DFT results

- 4H-SiC (space group P63mc), Ir on Si's site, 4H polytype, charge -2, spin 3/2, on the hexagonal site of Si, about C3v symmetry, nucleus: Ir with 4 C at 2.06 to 2.08 Å, part of the defect and with the most spin: r²SCAN on HSE06 geometries (remark: transition-metal guests' couplings missed their lab check; the orbital term is left out, and may be large; the isotropic part lacks core polarization; in a test radical the isotropic part was over 25% off the all-electron value) anisotropic ¹⁹³Ir hyperfine constant b (A∥ = a + 2b) -0.69 MHz